DFT results

r²SCAN+D3(BJ) gives S₂Ti in P6₃mc, no. 186 (+2.4% biaxial strain in the (0001) plane, other dimensions held) (remark: without LO-TO splitting) a top zone-centre optical mode of 379 cm⁻¹.